Calculated properties

ωB97M-V//r²SCAN+rVV10 gives an inhibitor layer of butanoic acid (bound by nPrCOOH + OH* → C4H7O2* + H2O) on non-crystalline HfO2 with 6.7 surface OH groups per square nanometer (1.19 nm² cell) (remark: r2SCAN+rVV10 missed its lab check on layers' densities and losses; one patch of a glass that a learned potential made) a reaction energy per molecule for raising the grafting density from 0 to 0.8 nm⁻² of -0.62 eV, a reaction energy per molecule for raising the grafting density from 0.8 to 1.7 nm⁻² of -0.80 eV, a reaction energy per molecule for raising the grafting density from 1.7 to 2.5 nm⁻² of -1.07 eV, a reaction energy per molecule for raising the grafting density from 2.5 to 3.3 nm⁻² of -1.37 eV, a reaction energy per molecule for raising the grafting density from 3.3 to 4.2 nm⁻² of -0.35 eV and a reaction energy per molecule for raising the grafting density from 4.2 to 5 nm⁻² of -0.18 eV. RPBE gives Si solute at the CSL-matched Cu(111)‖Ru(0001) interface (one solute atom per 0.72 nm², matched at 13:12 surface cells, rotated by 16.1°, Ru strained by -2.7% and -2.7%) (remark: not checked against measurements; an idealized interface, with no sites tried inside the Ru) a segregation energy at the most stable site, relative to a substitutional site in bulk Cu (negative = favorable segregation) of -0.51 eV. harmonic transition-state theory on r²SCAN+rVV10//rev-vdW-DF2 predicts that the reaction SiHOC(CH3)(CHC(CH3)(O))* → SiOC(CH3)(CHC(CH3)(O))* + H* on Ni/Si-terminated NiSi(010) (axes b < a < c) (remark: the same calculation in rev-vdW-DF2 missed its lab check on barriers) has a log₁₀ of the forward rate constant kf (s⁻¹) at 200 °C of 8.3, a log₁₀ of the forward rate constant kf (s⁻¹) at 300 °C of 9.2, a log₁₀ of the forward rate constant kf (s⁻¹) at 400 °C of 9.8 and a log10 of the backward rate constant in site⁻¹ s⁻¹ at 300 °C and unit coverages of 6.5. r²SCAN + harmonic transition-state theory predicts that a near-interface Si dangling bond with three Si neighbours in HfO2/SiO2/Si(001) (0.6 Å into the Si from interface 4, the lower (001) face of Si against SiO2, total charge 0, reaction: Si-H + H2O → Si-OH + H2) (remark: one path at one site in one model; an end point may not be fully relaxed; the products have a lower arrangement; only H's modes are counted; no tunnelling; not checked against measurements) has a reverse H/D kinetic isotope effect at 125 °C of 1.9 and a reverse H/D kinetic isotope effect at 400 °C of 1.9. RPBE on r²SCAN+rVV10 geometries gives polar o-phase (Pca21) ZrO2(001) with NiAl(110) top and bottom contacts shorted together (8 cation planes thick, CsCl-type NiAl strained to fit the film, abrupt single-domain model, polarization counted from cubic fluorite) (remark: not checked against measurements; the electrode is strained by up to 7.8%; an electrode reconstructed) an out-of-plane internal field E_int in the film (positive if parallel to the polarization) of -2.0 MV/cm. r2SCAN predicts that layered Y-doped Pca2₁ ZrO2, Y on 6.25% of cation sites filling adjacent cation planes ⊥ b in turn, with compensating vacancies on 1.56% of O sites (stress-free, Zr30Y2O63 cell) has a direction-averaged clamped-strain static permittivity of 26.6, a ⟨ε∞⟩ of 4.94, a long-axis (a) static dielectric constant, strain-clamped of 21.8, a κ along b (static, fixed strain) of 27.7 and a static k value along the polar c axis at fixed strain of 30.4. rev-vdW-DF2 gives CH3C(O)CHC(CH2)O(ads) → CH3CCHC(CH2)O(ads) + O(ads) on Si-terminated NiSi2(111) (remark: this method missed its lab check) an ETS − EIS, with the adsorbed reactant as initial state of 0.95 eV. r²SCAN+rVV10 predicts that lone iridium atom on a free-standing one-layer h-BN membrane with a 21.8° pentagon/heptagon tilt grain boundary of the B-B bonded type (remark: this method missed its lab check) has a depth of the deepest binding site below the free-atom energy (positive if bound) of 3.32 eV, an ETS (through-sheet penetration, free atom = 0) of -0.52 eV, an adsorption energy at the most stable site relative to bulk Ir, negative if more stable than the bulk of 4.26 eV, a saddle-point energy for Ir permeation through the sheet, relative to bulk Ir of 7.06 eV, a most favorable site energy, adatom on the perfect sheet as reference of -2.26 eV and a ΔETS for passing through the sheet (ref. adatom on pristine sheet) of 0.55 eV. RPBE-D3//r²SCAN+rVV10 predicts that atomic Cl adsorbed on bare Ge(100), with buckled dimers (p(2×2)) (coverage 0.78 per nm²) (remark: the same calculation in r2SCAN+rVV10 missed its lab check) has a binding energy to the surface (negative if bound) of -3.09 eV and an adsorption energy E_ads, with ½ E(Cl2) as the adsorbate reference of -1.79 eV. LAK on r²SCAN geometries gives an O atom (bonded to 2 In and 2 Zn; 2.50 Å from the defect) at interstitial H (charge -1; as H on metal; nearest metals Zn at 1.7 Å, In at 1.9 Å, Zn at 2.3 Å, Zn at 2.9 Å and Ga at 3.1 Å) in a-InGaZnO (In:Ga:Zn = 1:1:2) (remark: such values missed their lab check; a learned potential made the glass; usually not the lowest form at this charge; includes a lasting rearrangement of the glass) an electric quadrupole coupling constant C_Q of the O-17 nucleus of -1.97 MHz. r²SCAN on r²SCAN+rVV10 geometries gives a surface Ru atom (bonded to 9 Ru, and to W of the adsorbate; 0.1 Å below the adsorbate-free surface's top heavy atom) beside intact adsorbed WF6 on clean Ru(0001) (coverage 0.99 per nm²) a Bader charge on Ru in the ground state of -0.22 e and a net Bader charge of the core-ionized ruthenium atom, core-hole charge included of -0.50 e. r2SCAN predicts that the S(O) defect in ordered Hf0.5Zr0.5O2 (Pc, no. 7) (polar orthorhombic phase, Hf and Zr in alternate (001) planes, charge +2, on the O site with 2 Hf at 2.04 to 2.13 Å and 1 Zr at 2.17 Å) (remark: such values missed their lab check) has an initial-state chemical shift of the oxygen 1s binding energy, referenced to the perfect lattice, for the atom with the higher value of 2 distinct kinds lying 3.1 Å from the centre of the defect of 0.27 eV, an initial-state O 1s core-level binding-energy shift relative to the perfect crystal (single atom 3.3 Å from the defect center, lower value of the 2 inequivalent sites at that distance) of 0.41 eV, an initial-state chemical shift of the oxygen 1s binding energy, referenced to the perfect lattice, for the atom with the higher value of 2 distinct kinds lying 3.3 Å from the centre of the defect of 0.51 eV, an initial-state O 1s core-level binding energy shift relative to the pristine crystal for an atom 4.0 Å from the defect center of 0.44 eV, an initial-state O 1s core-level binding energy shift relative to the pristine crystal for an atom 4.1 Å from the defect center of 0.46 eV and an initial-state O 1s core-level binding energy shift relative to the pristine crystal for an atom 4.3 Å from the defect center of 0.52 eV. harmonic transition-state theory on rev-vdW-DF2 predicts that the reaction Hf(NH2)Br* → Hf(HBr)(NH)* on Hf/N-terminated HfN(100) (remark: this method missed its lab check on barriers; the program warned about an electronic state; probably too high; only an estimate, as no saddle converged) has a log₁₀ of the forward rate constant kf (s⁻¹) at 200 °C of -16.1, a log₁₀ of the forward rate constant kf (s⁻¹) at 300 °C of -10.7 and a log₁₀ of the forward rate constant kf (s⁻¹) at 400 °C of -6.8. r²SCAN+rVV10//rev-vdW-DF2 predicts that Al(C2H5)2* + TiF4* → Al(C2H5)2F* + TiF3* on Al3Ti(110) (Al termination) (remark: this method puts whole depositions too far uphill; may include the slab's own magnetism) has a ΔEr (each adsorbed species calculated separately) of 0.51 eV. LAK on r²SCAN geometries gives a Ga atom (bonded to 4 O at 1.83 to 1.89 Å) in amorphous InGaZnO4 (defect-free, quenched sample 5) (remark: such values missed their lab check; a learned potential made the glass; the sign means little, as η is near 1) a ⁷¹Ga quadrupole coupling C_Q (eQV_zz/h) of -15.1 MHz. r²SCAN on PBEsol geometries predicts that a random distribution of interstitial hydrogen in Ti (P6_3/mmc, no. 194) (12.0 per 100 lattice sites) has an approximate Ti share of the projected DOS at the Fermi level of 100 % and an approximate H share of the projected DOS at the Fermi level of 0.0 %.